{"formula": "trigonal Mg6S3Te2Se", "sg": "P31m, no. 157", "case": "(10-10) facet, 19.2 Å film", "xc": "DFT-PBE", "E_vac − E_CBM [eV]": 3.51}
{"formula": "trigonal YScInN3", "sg": "P3m1, no. 156", "case": "(11-20) facet, 10.1 Å film", "xc": "DFT-PBE", "E_vac − E_CBM [eV]": 2.72}
{"formula": "rhombohedral ordered CdS0.5Se0.5", "sg": "R3m, no. 160", "case": "(11-20) facet, 6.3 Å film", "xc": "HSE06@PBE", "E_vac − E_CBM [eV]": 3.85}
{"formula": "wurtzite ZnTe", "sg": "P63mc", "case": "(11-20) surface, 4.4 Å film", "observed": "ZnTe (F-43m): electron affinity 3.5 eV (300 K)", "xc": "WC", "E_vac − E_CBM [eV]": 2.99}
{"formula": "Ga2AlP2As", "sg": "Cm", "case": "(010) surface, 5.9 Å film", "xc": "PBE0@PBE", "E_vac − E_CBM [eV]": 4.47}
{"formula": "trigonal Mg3ICl5", "sg": "P31m, no. 157", "case": "2D sheet, 1 layer", "xc": "rev-vdW-DF2", "E_vac − E_CBM [eV]": 2.49}
{"formula": "Zr2SSe3", "sg": "Cm", "case": "sheet, 3 layers", "xc": "revTPSS", "remark": "doubtful", "E_vac − E_CBM [eV]": 5.24}
{"formula": "In5GaSe4S2", "sg": "Cm", "case": "sheet, 1 layer", "xc": "PBEsol+D3(BJ)", "E_vac − E_CBM [eV]": 4.50}
{"formula": "Al2O3 (aluminum(III) oxide)", "case": "(0001)-cut slab, about 9 Å thick", "xc": "DFT-PBEsol", "E_vac − E_CBM [eV]": 1.80}
{"formula": "GaS (gallium monosulfide)", "case": "2D sheet", "xc": "DFT-PBEsol", "E_vac − E_CBM [eV]": 3.85}
{"formula": "monoclinic zirconium(IV) oxide", "case": "(010) facet, 10.5 Å film", "observed": "ZrO2 (phase not stated): electron affinity 2.5 eV", "xc": "HSE06@PBE", "E_vac − E_CBM [eV]": 1.34}
{"formula": "GeSiP2", "sg": "Cm", "case": "sheet, 1 layer", "xc": "PBE+D3(BJ)", "E_vac − E_CBM [eV]": 4.10}
{"formula": "rhombohedral BaPbH6", "sg": "R-3m, no. 166", "case": "(11-20) facet, 10.9 Å film", "xc": "DFT-PBEsol", "E_vac − E_CBM [eV]": 4.50}
{"formula": "rhombohedral GeBiSbTe4", "sg": "R3m, no. 160", "case": "2D sheet, 2 layers", "xc": "DFT-HSE06", "remark": "doubtful", "E_vac − E_CBM [eV]": 4.12}
{"formula": "AlGaN2", "sg": "P-4m2", "case": "(100) surface, 7.9 Å film", "xc": "DFT-PBEsol", "E_vac − E_CBM [eV]": 3.78}
{"formula": "Al2AsSb", "sg": "R3m", "case": "(11-20) surface, 8.4 Å film", "xc": "DFT-HSE06", "E_vac − E_CBM [eV]": 4.02}
{"formula": "α-cristobalite silicon(IV) oxide", "case": "(001) facet, 5.3 Å film", "observed": "SiO2 (amorphous): electron affinity 0.9 eV (298 K)", "xc": "DFT-PBEsol", "E_vac − E_CBM [eV]": 4.27}
{"formula": "fluorite-type SrCl2", "sg": "Fm-3m", "case": "(110) surface, 17.1 Å film", "xc": "DFT-PBEsol", "E_vac − E_CBM [eV]": 1.49}
{"formula": "orthorhombic ordered Sn0.5Ge0.5Se", "sg": "Cmc2_1, no. 36", "case": "(110) facet, 8.3 Å film", "xc": "DFT (LDA)", "E_vac − E_CBM [eV]": 3.92}
{"formula": "alpha-tin(II) oxide", "sg": "P4/nmm, no. 129", "case": "2D sheet, 4 layers", "observed": "SnO (P4/nmm): electron affinity 3.8 eV (printed film about 4 nm thick, UPS)", "xc": "vdW-DF-C09", "E_vac − E_CBM [eV]": 3.88}
{"formula": "GaSe (gallium monoselenide)", "case": "2D sheet", "xc": "DFT-PBEsol", "E_vac − E_CBM [eV]": 4.11}
{"formula": "trigonal InAl2N3", "sg": "P3m1, no. 156", "case": "(11-20) facet, 9.8 Å film", "xc": "HSE06@PBE", "E_vac − E_CBM [eV]": 3.87}
{"formula": "orthorhombic ordered W0.5Mo0.5O3", "sg": "Pmc2_1, no. 26", "case": "2D sheet, 1 layer", "xc": "HSE06@PBE", "remark": "doubtful", "E_vac − E_CBM [eV]": 7.18}
{"formula": "CuPt-ordered In0.5Al0.5P", "sg": "R3m, no. 160", "case": "(11-20) facet, 8.1 Å film", "xc": "DFT-r2SCAN", "E_vac − E_CBM [eV]": 3.99}